Calculated properties

gaseous SeCl(NMe2), name: chloro(dimethylamido)selenium by ωB97M-V//ωB97X-D3(BJ) => selenium 4p content of the orbital vacated by vertical electron removal 78 %, chlorine 3p content of the orbital vacated by vertical electron removal 18 %, root-mean-square radius of the orbital emptied on vertical ionisation 1.7 Å
gaseous SeH(iPr), name: hydrido(isopropyl)selenium by ωB97M-V//ωB97X-D3(BJ) => selenium 4p content of the orbital vacated by vertical electron removal 95 %, root-mean-square radius of the orbital emptied on vertical ionisation 1.5 Å
gaseous SeH(NCO), name: hydrido(isocyanato)selenium by ωB97M-V//ωB97X-D3(BJ) => selenium 4p content of the orbital vacated by vertical electron removal 71 %, nitrogen 2p content of the orbital vacated by vertical electron removal 15 %, oxygen 2p content of the orbital vacated by vertical electron removal 9 %, root-mean-square radius of the orbital emptied on vertical ionisation 1.8 Å
gaseous SeS, name: selenium monosulfide by ωB97M-V//ωB97X-D3(BJ) => selenium 4p content of the orbital vacated by vertical electron removal 52 %, sulfur 3p content of the orbital vacated by vertical electron removal 48 %, root-mean-square radius of the orbital emptied on vertical ionisation 1.7 Å
gaseous SeMe(NHMe), name: methyl(methylamido)selenium by ωB97M-V//ωB97X-D3(BJ) => selenium 4p content of the orbital vacated by vertical electron removal 92 %, hydrogen 1s content of the orbital vacated by vertical electron removal 5 %, root-mean-square radius of the orbital emptied on vertical ionisation 1.5 Å
gaseous SeHBr, name: bromohydridoselenium by ωB97M-V//ωB97X-D3(BJ) => selenium 4p content of the orbital vacated by vertical electron removal 74 %, bromine 4p content of the orbital vacated by vertical electron removal 26 %, root-mean-square radius of the orbital emptied on vertical ionisation 1.7 Å
gaseous SeOBr, name: bromooxoselenium by ωB97M-V//ωB97X-D3(BJ) => selenium 4p content of the orbital vacated by vertical electron removal 54 %, oxygen 2p content of the orbital vacated by vertical electron removal 33 %, bromine 4p content of the orbital vacated by vertical electron removal 12 %, root-mean-square radius of the orbital emptied on vertical ionisation 1.7 Å
gaseous SeMeBr, name: bromo(methyl)selenium by ωB97M-V//ωB97X-D3(BJ) => selenium 4p content of the orbital vacated by vertical electron removal 77 %, bromine 4p content of the orbital vacated by vertical electron removal 19 %, root-mean-square radius of the orbital emptied on vertical ionisation 1.7 Å
gaseous Se(vinyl)Cl, name: chloro(vinyl)selenium by ωB97M-V//ωB97X-D3(BJ) => selenium 4p content of the orbital vacated by vertical electron removal 65 %, carbon 2p content of the orbital vacated by vertical electron removal 25 %, chlorine 3p content of the orbital vacated by vertical electron removal 10 %, root-mean-square radius of the orbital emptied on vertical ionisation 1.9 Å
gaseous Se(NH2), name: amidoselenium by ωB97M-V//ωB97X-D3(BJ) (remark: spin-contaminated) => selenium 4p content of the orbital vacated by vertical electron removal 74 %, nitrogen 2p content of the orbital vacated by vertical electron removal 25 %, root-mean-square radius of the orbital emptied on vertical ionisation 1.5 Å
gaseous Se(OH)(OEt), name: ethoxo(hydroxo)selenium by ωB97M-V//ωB97X-D3(BJ) => selenium 4p content of the orbital vacated by vertical electron removal 84 %, oxygen 2p content of the orbital vacated by vertical electron removal 11 %, root-mean-square radius of the orbital emptied on vertical ionisation 1.5 Å